DFT results

crystal & symmetry & system & theory & remark & result \\
\hline
Ti3Ni4 & R-3 & lead incorporated on the titanium sublattice (Pb(Ti)), 1/12 substitution & PET-OMat-S (machine-learned potential) & doubtful: the cells may differ in a second way, such as a distortion that only some of them made, so their differences needn't come from the stated change & substitution energy 1.43 eV \\
BaMgAuZn & R3m & neutral vacant magnesium site (Vac(Mg)), relative to the pure elements, supercell of 32 atoms & HSE06 hybrid DFT & doubtful: it includes the strain energy of another functional's geometry & defect formation energy 0.94 eV \\
NaGeP & R3m & - & HSE06 hybrid DFT & - & calculated largest Eg near the Fermi energy 1.156 eV; calculated highest occupied to lowest unoccupied eigenvalue gap 1.156 eV \\
(11-20)-oriented MgTi5 surface & P-6m2 & 8.8 Å thick layer & DFT-LDA & - & workfunction 3.34 eV \\
Fe2AlGe & Fm-3m & chromium incorporated on the iron sublattice (Cr(Fe)), 1/16 substitution & TM & - & N(E) within ~0.4 eV of EF 0.787 states/eV per atom; spin polarization near the Fermi level -5.16 %; max. atomic spin moment ms 2.289 Bohr magnetons \\
Na2GaBO4 & I-4 & - & BLYP & - & mean atomic volume 11.3 Å³/atom \\
Mg5Zn3O8 & F222 & neutral vacant oxygen site (Vac(O)) (site 1 of 3), 32-atom supercell & HSE06 hybrid DFT & - & calculated largest Eg near the Fermi energy 3.334 eV; calculated highest occupied to lowest unoccupied eigenvalue gap 3.334 eV \\
LaAuCu2 & - & (11-20)-oriented film, about 9 Å thick, orientation given in the ordered crystal's axes, with zinc in place of the outermost gold & GGA-PBEsol & - & mean NN distance 2.603 Å; thickness t measured between outermost atomic centres 6.372 Å; nearest-neighbour distance from a substitution site to the rest of the slab 2.556 Å \\
(110)-oriented TiSe surface & Pnma & 7.5 Å thick layer & GGA-PBEsol & - & N(E) within ~0.2 eV of EF 0.862 states/eV per atom \\
HfPdIn2 & P4/mmm & neutral Hf interstitial, 32-atom cell & r2SCAN meta-GGA & - & maximum change in position of a host atom 3.130 Å \\
2H-BaNiO3 & P63/mmc & As substituting for Ni, 1 in 6 & SCAN+rVV10 & - & total spin magnetic moment of the cell 1 Bohr magnetons; max. atomic spin moment ms 0.547 Bohr magnetons \\
(110)-oriented Ru2AuAl3 surface & P4/mmm & 10.9 Å thick layer & DFT-LDA & doubtful: it includes the strain energy of another functional's geometry & surface energy 2.01 J/m^2 \\
LaBiO2I2 & P4mm & - & GW (G0W0@r2SCAN) & - & calculated band gap 2.84 eV \\
Na2TlPO4 & I-42m & sulfur incorporated on the oxygen sublattice (S(O)), 1/16 substitution & HSE06 hybrid DFT & doubtful: it includes the strain energy of another functional's geometry & substitution energy 2.71 eV \\
TaWSSe3 & P3m1 & gallium incorporated on the tungsten sublattice (Ga(W)) (next to 6 Se), 1/6 substitution & HSE06+D3(BJ) & - & N(E) within ~0.4 eV of EF 0.381 states/eV per atom \\
VHf4TaC6 & P1 & neutral vanadium antisite on the hafnium site (site 3 of 4), relative to the pure elements, supercell of 36 atoms & r2SCAN meta-GGA & - & defect formation energy 1.89 eV \\
YIr2P2 & P4/nmm & (100) surface, 6.1 Å film & HSE06 hybrid DFT & - & N(E) within ~0.2 eV of EF 0.288 states/eV per atom \\
HfMoSi & P-62m & (10-10) surface, 12.1 Å film & HSE06 hybrid DFT & - & N(E) within ~0.2 eV of EF 0.530 states/eV per atom \\
RhAg2F8 & C2/m & - & GGA-PBEsol & - & longitudinal wave speed cL in a polycrystal 3.153 km s⁻¹; aggregate shear-wave velocity VS 1.441 km s⁻¹; θD from elastic constants 199.6 K \\
Hf2RhNiCu2Al2 & P-4m2 & - & r2SCAN+rVV10+SOC & - & N(E) within ~0.4 eV of EF 0.483 states/eV per atom \\
CsAlH2 & Cmcm & - & GGA-PBEsol & - & bulk modulus B0 17 GPa \\
stannite-type Cu2ZnSnSe4 & - & ruthenium incorporated on the copper sublattice (Ru(Cu)), 1/8 substitution & r2SCAN meta-GGA & - & lattice constant a 5.706 Å; lattice parameter c 11.47 Å; mean distance between the dopant and its 4 nearest neighbours 2.476 Å; per-atom volume change ΔV/V0 1.043 % \\
NbW4S10 & Cm & freestanding sheet, layer count 2 & r2SCAN+D3(BJ) & - & cleavage energy Ecl 0.51 J/m^2 \\
NaBi3O4Br2 & Amm2 & (110) surface, 7.8 Å film & N12 & - & E_vac − E_CBM 2.77 eV \\
Cd3Zn5Se8 & Pmm2 & neutral hydrogen interstitial (H(i)), 32-atom supercell & RS-DDH & doubtful & calculated largest Eg near the Fermi energy 0.273 eV; total spin magnetic moment of the cell 0.500 Bohr magnetons; max. atomic spin moment ms 0.254 Bohr magnetons \\
(11-20)-oriented In4GaAs3Sb2 surface & R3m & 4.4 Å thick layer & HSE06 hybrid DFT & - & E_vac − E_CBM 3.44 eV \\
SrAl2S4 & I422 & - & SCAN & - & E_form -1.72 eV/atom \\
Ca5Ag4Zn & P4/mmm & (110) surface, 10.3 Å film & r2SCAN+D4 & - & calculated band gap 0.00 eV \\
TiAu9 & C2/m & neutral vacant gold site (Vac(Au)) (site 2 of 5), 30-atom host supercell, Au-rich regime & r2SCAN meta-GGA & - & defect formation energy 0.52 eV \\
FePdAl2 & P4/mmm & - & MS-B86bl & - & N(E) within ~0.4 eV of EF 0.286 states/eV per atom \\
Ti2WCo & Cmmm & - & r2SCAN meta-GGA & - & N(E) within ~0.4 eV of EF 0.792 states/eV per atom; spin polarization near the Fermi level 10.31 %; Voigt–Reuss–Hill shear modulus 71.32 GPa; VRH Young's modulus 188.6 GPa; max. atomic spin moment ms 1.200 Bohr magnetons; VRH Poisson's ratio 0.322 \\
(0001)-oriented Ti3Nb2Al2 surface & R-3m & 20.0 Å thick layer & AM05 & doubtful: it includes the strain energy of another functional's geometry & surface energy 2.70 J/m^2 \\